First-principles data

r²SCAN run on 4H-SiC, Cl-on-C substitution complexed with a H interstitial, 4H structure, charge state +2, at the carbon site coordinated by 4 silicon atoms at 1.89 Å (remark: such values missed their lab check) finished: initial-state C 1s core-level binding energy shift relative to the pristine crystal, averaged over 2 atoms at 1.9 Å from the defect center (lower value of 2 inequivalent site types at that distance) = 0.63 eV, C 1s BE(defective) − BE(pristine), initial state only, single atom, higher-valued of 2 kinds of site at 1.9 Å from the defect centre = 0.81 eV, initial-state ΔEB(C 1s), defective minus perfect crystal, for a single atom 3.6 Å from the defect centre (lower signed value of 2 site types there) = 0.35 eV, carbon 1s initial-state chemical shift in binding energy, referenced to the perfect lattice and averaged over the 2 atoms in the higher-valued of 2 distinct sets lying 3.6 Å from the centre of the defect = 0.53 eV, average change in carbon 1s binding energy from its perfect-crystal value for 4 atoms 3.7 Å from the defect center (initial-state approximation) = 0.99 eV, C 1s binding energy shift relative to defect-free bulk in the initial-state approximation (single atom 4.8 Å from the defect centre) = 0.99 eV